Computed values

Within r2SCAN+rVV10, GdKGeS4 (space group P21) is found to have a density of states effective mass for electrons of 3.3 mₑ, a CB effective density of states at 300 K of 1.5e+20 cm^-3, an energy separation to the next conduction band of the same spin of 0.07 eV, a mh of 0.87 mₑ, a mdh* of 2.1 mₑ and a VB effective density of states at 300 K of 7.4e+19 cm^-3.

Within r2SCAN+U+rVV10, Na2Ni(C5O5)2·6H2O (space group P-1) is found to have a mean Bader effective charge QB of Na of 0.90 e, a mean Bader effective charge QB of Ni of 1.38 e, a mean Bader effective charge QB of H of 0.64 e, a mean Bader effective charge QB of C of 0.89 e and a mean Bader effective charge QB of O of -1.23 e.

Within r2SCAN+rVV10, HfInCuTe3 (space group P21/m) is found to have an electron occupation of the 3d subshell per copper atom of 9.8, a band center ε_3d − E_VBM of occupied Cu states of -3.00 eV, an electron occupation of the 5s subshell per indium atom of 1.9, a band center ε_5s − E_VBM of occupied In states of -3.96 eV, an electron occupation of the 5p subshell per indium atom of 1.1 and an electron occupation of the 5d subshell per hafnium atom of 2.9.

Cu2CeBa2Se5 (space group C2/m) was studied in r2SCAN+rVV10, where its density of states effective mass for electrons equals 23 mₑ, its CB effective density of states at 300 K equals 2.7e+21 cm^-3, its energy of the next conduction band above the lowest one equals 0.00 eV, its mh equals 1.4 mₑ, its mdh* equals 2.2 mₑ and its VB effective density of states at 300 K equals 8e+19 cm^-3.

C22H12MnO8 (space group P-1) was studied in r2SCAN+rVV10 shifted to the HSE06 gap, where its RI at 589 nm (vibration direction 45° from a) equals 1.62, its refractive index at 589 nm in a direction 44° from the b axis equals 1.91 and its refractive index at 589 nm in a direction 46° from the b axis equals 2.17.

Within r2SCAN+rVV10, Ce2CaRb3S6 (space group C2/m) is found to have a nearest-neighbour Ce–S distance of 2.80 Å, a nearest-neighbour Ca–S distance of 2.87 Å and a nearest-neighbour Rb–S distance of 3.29 Å.

Within r²SCAN, Al7Au3Ce (space group R-3c) is found to have a hydrostatic bulk modulus of 107 GPa.

Ir3Ca2As4 (space group Fmmm) was studied in r²SCAN, where its mean Bader effective charge QB of Ca equals 1.46 e, its mean Bader effective charge QB of Ir equals -0.59 e and its mean Bader effective charge QB of As equals -0.29 e.

Within r²SCAN, AuNi2Zr (space group I-4m2) is found to have a ħω_p of 4.20 eV, a square root of the mean-square Fermi velocity of 5.77 ×10⁵ m/s, an electrical resistivity times electron MFP of 16.7 ×10⁻¹⁶ Ω m², an ωp,min of 3.36 eV, a max. plasma freq. of 4.56 eV and a product of bulk resistivity and mean free path (ρ0λ) along the optimal axis of 14.0 ×10⁻¹⁶ Ω m².

Within r²SCAN, ScBi2O4F (space group P4/mmm) is found to have an electron occupation of the 2p subshell per oxygen atom of 5.0, a band center ε_2p − E_VBM of occupied O states of -2.62 eV, an electron occupation of the 2p subshell per fluorine atom of 5.7 and a band center ε_2p − E_VBM of occupied F states of -2.31 eV.

Within r²SCAN, La3MoN5 (space group I4/mcm) is found to have an electric field gradient Vzz at Mo of -1.40 ×10²¹ V/m², a ηQ(Mo) of 0.00, an abs(CQ) for Mo of 0.747 MHz and a Mo NQR frequency ν_NQR (highest line) of 0.224 MHz.

Within r2SCAN shifted to the HSE06 gap, Rb2SiP4O13 (space group P-1) is found to have a refractive index at 589 nm in a direction 43° from the b axis of 1.56, a RI at 589 nm (vibration direction 36° from a) of 1.56 and a RI at 589 nm (16° from the c axis) of 1.58.

Cu4BaAs2 (space group Cmmm) was studied in r²SCAN, where its imaginary part of the interband dielectric function at 3 eV equals 9.7 and its imaginary part of the interband dielectric function at 5 eV equals 7.4.

Within r²SCAN, CoTbSi (space group P4/nmm) is found to have a nearest-neighbour Co–Si distance of 2.34 Å and a nearest-neighbour Tb–Co distance of 2.87 Å.

Within r²SCAN, MnAs3 (space group Pnma) is found to have a net magnetization of 0.90 μ_B/atom.

Within r2SCAN+rVV10, RuTl2KBr8 (space group P2/m) is found to have a ΔHf of -0.79 eV/atom.

NiCu2F6 (space group C2/c) was studied in r2SCAN+U, where its energy above the convex hull equals 88 meV/atom and its density equals 4.85 g/cm3.

VTlCl6 (space group R-3) was studied in r2SCAN+rVV10, where its density of states effective mass for electrons equals 2.7 mₑ, its CB effective density of states at 300 K equals 1.1e+20 cm^-3, its energy of the next conduction band above the lowest one equals 0.09 eV, its mh equals 1.8 mₑ, its mdh* equals 4.2 mₑ and its VB effective density of states at 300 K equals 2.2e+20 cm^-3.

Within r²SCAN, Al8Pt (space group I4/mmm) is found to have a reflectivity at 450 nm of 77 %, a reflectivity at 550 nm of 75 %, a reflectivity at 633 nm of 80 % and a reflectivity at 650 nm of 81 %.

Within HSE06, Pu3NaBr8 (space group R-3m) is found to have a calculated energy gap for one spin direction of 5.68 eV.

Within r²SCAN, AlGaCu2Pd2Ti2 (space group P-4m2) is found to have a V/N of 14.2 Å³/atom.

InZnF4 (space group P1) was studied in r2SCAN shifted to the HSE06 gap, where its long-wavelength limit of the optical refractive index n∞ equals 1.76, its ion-clamped dielectric constant equals 3.09, its 589 nm refractive index equals 1.81, its long-wavelength birefringence equals 0.171, its optical birefringence at 589 nm equals 0.233 and its V-number equals 18.

C18H34MnN4O14 (space group P-1) was studied in HSE06, where its calculated direct gap Eg^dir equals 3.52 eV.

Within r²SCAN, InPd2BaSi (space group P4/nmm) is found to have a reflectivity at 450 nm of 39 %, a reflectivity at 550 nm of 65 %, a reflectivity at 633 nm of 60 % and a reflectivity at 650 nm of 60 %.

Within r²SCAN, InHf2N (space group P63/mmc) is found to have an imaginary part of the interband dielectric function at 0.5 eV of 22, an imaginary part of the interband dielectric function at 0.75 eV of 25, an imaginary part of the interband dielectric function at 1 eV of 25, an imaginary part of the interband dielectric function at 1.25 eV of 25, an imaginary part of the interband dielectric function at 1.5 eV of 24 and an imaginary part of the interband dielectric function at 2 eV of 20.

HgReTi2 (space group P4/mmm) was studied in r²SCAN, where its worst-axis ρ0λ equals 13.6 ×10⁻¹⁶ Ω m².

Within HSE06, C4H14N2O10Te2V2 (space group P21/c) is found to have a calculated direct gap Eg^dir of 4.34 eV and a calculated band-gap energy (incl. SOC) of 4.29 eV.

Within r²SCAN, CuAg2SbS4 (space group I-42m) is found to have a N(EF) of 0.004 per eV per atom.

Within r²SCAN, Na2IrTeO6 (space group R3) is found to have a net magnetization of 0.10 μ_B/atom.

Bi4Sb2S9 (space group C2/c) was studied in r2SCAN+rVV10, where its average Bader volume per Bi atom equals 24.4 Å³, its average Bader volume per Sb atom equals 22.8 Å³ and its average Bader volume per S atom equals 30.1 Å³.

Within r²SCAN, PdHf4N2 (space group Cmcm) is found to have a ħω_p of 3.32 eV, a square root of the mean-square Fermi velocity of 3.74 ×10⁵ m/s, an electrical resistivity times electron MFP of 17.7 ×10⁻¹⁶ Ω m², an ωp,min of 2.06 eV, a max. plasma freq. of 4.29 eV and a product of bulk resistivity and mean free path (ρ0λ) along the optimal axis of 11.0 ×10⁻¹⁶ Ω m².

C16H20O2S (space group P-1) was studied in r2SCAN+rVV10, where its average electron effective mass equals 5.60 mₑ.